DFT results

Q: What does DFT-r2SCAN give for an O atom (bonded to 3 In and 1 Zn; 2.84 Å from the defect) at interstitial H (charge -1; as H on metal; nearest metals In at 1.8 Å, In at 2.8 Å, Ga at 3.0 Å, Zn at 3.2 Å and In at 3.3 Å) in underdense amorphous InGaZnO4 of density 5.24 g/cm³ (remark: such values missed their lab check; a learned potential made the glass; usually not the lowest form at this charge; includes a lasting rearrangement of the glass; the sign means little, as η is near 1)?
A: The quadrupole coupling C_Q of ¹⁷O is 1.55 MHz and the field-gradient asymmetry η is 0.91.

Task: estimate the HSE06 on r2SCAN geometries result for an O atom (bonded to 1 In, 1 Ga and 1 Zn; 3.79 Å from the defect) at interstitial H (charge -1; as a hydroxyl; nearest metals In at 2.4 Å, Zn at 2.5 Å, In at 2.5 Å, In at 2.8 Å and In at 2.9 Å) in amorphous multicomponent oxide with In, Ga and Zn cations in a mole ratio of 4:1:1 (remark: such values missed their lab check; a learned potential made the glass; metals trap two of the electrons, and in HSE06 such forms are almost never as stable as charge +1; includes a lasting rearrangement of the glass).
Answer: quadrupole coupling C_Q of ¹⁷O 4.44 MHz

Q: What does HSE06 on r2SCAN geometries give for an O atom (bonded to 1 In, 1 Ga and 1 Zn; 2.63 Å from the defect) at an O vacancy holding one H (charge -1; as H on metal; the missing O was bonded to 1 In, 1 Ga and 2 Zn; nearest metals Zn at 1.4 Å, Ga at 1.6 Å, Zn at 2.3 Å, In at 2.4 Å and Ga at 3.4 Å) in amorphous In-Ga-Zn oxide (In:Ga:Zn = 1:3:2) (remark: such values missed their lab check; a learned potential made the glass; it may ionize in a larger cell; metals trap two of the electrons, and in HSE06 such forms are almost never as stable as charge +1)?
A: The quadrupole coupling C_Q of ¹⁷O is 5.73 MHz.

Task: estimate the DFT-r2SCAN result for an O atom (bonded to 2 In and 1 Ga; 3.46 Å from the defect) at interstitial H (charge -1; as a hydroxyl; nearest metals In at 2.6 Å, Ga at 2.6 Å, In at 2.8 Å, In at 2.8 Å and In at 3.1 Å) in amorphous In-Ga oxide (In:Ga = 3:1) (remark: such values missed their lab check; a learned potential made the glass; it may ionize in a larger cell; metals trap two of the electrons, and in HSE06 such forms are almost never as stable as charge +1; includes a lasting rearrangement of the glass).
Answer: quadrupole coupling C_Q of ¹⁷O 2.73 MHz and field-gradient asymmetry η 0.21

Task: estimate the LAK on r2SCAN geometries result for an O atom (bonded to 1 Ga and 3 Zn; 2.77 Å from the defect) at interstitial H (charge +1; as a hydroxyl; nearest metals Zn at 2.2 Å, Zn at 2.4 Å, Zn at 2.5 Å, Ga at 2.7 Å and Zn at 2.9 Å) in amorphous Ga-Zn oxide (Ga:Zn = 2:1) (remark: such values missed their lab check; a learned potential made the glass).
Answer: quadrupole coupling C_Q of ¹⁷O -3.85 MHz

Task: estimate the HSE06 on r2SCAN geometries result for an O atom (bonded to 3 In and 1 Zn; 3.32 Å from the defect) at interstitial H (charge -1; as H on metal; nearest metals In at 1.7 Å, Ga at 2.9 Å, In at 3.0 Å, In at 3.4 Å and In at 3.4 Å) in amorphous multicomponent oxide with In, Ga and Zn cations in a mole ratio of 3:1:2 (remark: such values missed their lab check; a learned potential made the glass; usually not the lowest form at this charge).
Answer: quadrupole coupling C_Q of ¹⁷O 2.33 MHz

Q: What does DFT-r2SCAN give for an O atom (bonded to 1 In and 3 Zn; 3.59 Å from the defect) at an O vacancy holding one H (charge -1; as H on metal; the missing O was bonded to 1 In, 1 Ga and 1 Zn; nearest metals Ga at 2.0 Å, In at 2.1 Å, Zn at 2.4 Å, In at 3.2 Å and Zn at 3.5 Å) in amorphous multicomponent oxide with In, Ga and Zn cations in a mole ratio of 1:1:4 (remark: such values missed their lab check; a learned potential made the glass; it may ionize in a larger cell; metals trap two of the electrons, and in HSE06 such forms are almost never as stable as charge +1)?
A: The quadrupole coupling C_Q of ¹⁷O is -2.36 MHz and the field-gradient asymmetry η is 0.48.

Task: estimate the DFT-r2SCAN result for an O atom (bonded to 2 In and 2 Zn at 1.89 to 2.29 Å) in amorphous multicomponent oxide with In, Ga and Zn cations in a mole ratio of 2:1:1 (defect-free quenched configuration #5) (remark: such values missed their lab check; a learned potential made the glass).
Answer: quadrupole coupling C_Q of ¹⁷O 2.64 MHz and field-gradient asymmetry η 0.12

Q: What does DFT-r2SCAN give for an O atom (bonded to 2 In and 1 Ga; 3.18 Å from the defect) at an O vacancy (charge +2; the missing O was bonded to 1 In, 1 Ga and 2 Zn; nearest metals Zn at 2.0 Å, Zn at 2.3 Å, In at 2.6 Å, Ga at 2.9 Å and Ga at 3.2 Å) in amorphous multicomponent oxide with In, Ga and Zn cations in a mole ratio of 5:1:3 (remark: such values missed their lab check; a learned potential made the glass; includes a lasting rearrangement of the glass)?
A: The quadrupole coupling C_Q of ¹⁷O is 3.88 MHz and the field-gradient asymmetry η is 0.62.

Task: estimate the HSE06 on r2SCAN geometries result for an O atom (bonded to 1 In and 3 Zn; 2.68 Å from the defect) at an O vacancy holding two H (charge 0; as two H on metals; the missing O was bonded to 1 In, 1 Ga and 2 Zn; nearest metals Ga at 1.8 Å, Zn at 1.8 Å, Zn at 2.5 Å, In at 2.9 Å and Zn at 3.5 Å) in amorphous multicomponent oxide with In, Ga and Zn cations in a mole ratio of 1:3:6 (remark: such values missed their lab check; a learned potential made the glass; includes a lasting rearrangement of the glass).
Answer: quadrupole coupling C_Q of ¹⁷O 2.15 MHz

Task: estimate the HSE06 on r2SCAN geometries result for an O atom (neighbours Zn at 1.92 Å (which has 3 O), Zn at 2.00 Å (5 O), In at 2.08 Å (4 O); 3.13 Å from the defect) at interstitial H (charge -1; as H on metal; nearest metals Zn at 1.6 Å, In at 2.3 Å, In at 2.5 Å, Zn at 2.8 Å and In at 3.1 Å) in amorphous InZnO_x (In/Zn = 1/2) (remark: such values missed their lab check; a learned potential made the glass; the structure isn't a minimum in HSE06; usually not the lowest form at this charge; includes a lasting rearrangement of the glass).
Answer: quadrupole coupling C_Q of ¹⁷O -2.98 MHz and field-gradient asymmetry η 0.66

Task: estimate the HSE06 on r2SCAN geometries result for an O atom (bonded to 3 In at 2.06 to 2.14 Å) in amorphous multicomponent oxide with In, Ga and Zn cations in a mole ratio of 2:2:1 (defect-free quenched configuration #1) (remark: such values missed their lab check; a learned potential made the glass).
Answer: quadrupole coupling C_Q of ¹⁷O 5.42 MHz

Q: What does DFT-r2SCAN give for an O atom (bonded to 2 In and 2 Zn; 3.08 Å from the defect) at an O vacancy (charge 0; the missing O was bonded to 2 In and 1 Zn; nearest metals In at 1.7 Å, Zn at 1.7 Å, In at 1.8 Å, Zn at 3.4 Å and Zn at 3.5 Å) in amorphous InZnO_x (In/Zn = 1/1) (remark: such values missed their lab check; a learned potential made the glass)?
A: The quadrupole coupling C_Q of ¹⁷O is -2.61 MHz and the field-gradient asymmetry η is 0.45.

Task: estimate the r2SCAN with semicore states result for an O atom (bonded to 1 Ga and 2 Zn at 1.85 to 1.93 Å) in amorphous GaZnO_x (Ga/Zn = 1/5) (defect-free quenched configuration #2) (remark: such values missed their lab check; a learned potential made the glass).
Answer: quadrupole coupling C_Q of ¹⁷O 3.53 MHz

Task: estimate the LAK on r2SCAN geometries result for an O atom (bonded to 2 In and 2 Zn; 2.77 Å from the defect) at an O vacancy (charge 0; the missing O was bonded to 2 In and 1 Zn; nearest metals Zn at 1.7 Å, In at 1.9 Å, In at 2.1 Å, In at 3.3 Å and Zn at 3.5 Å) in amorphous multicomponent oxide with In, Ga and Zn cations in a mole ratio of 2:1:3 (remark: such values missed their lab check; a learned potential made the glass; it may ionize in a larger cell).
Answer: quadrupole coupling C_Q of ¹⁷O -2.05 MHz

Q: What does HSE06 on r2SCAN geometries give for an O atom (bonded to 1 In and 3 Zn at 1.91 to 2.24 Å) in amorphous In-Zn oxide (In:Zn = 1:3) (defect-free, quenched sample 3) (remark: such values missed their lab check; a learned potential made the glass)?
A: The quadrupole coupling C_Q of ¹⁷O is 2.26 MHz.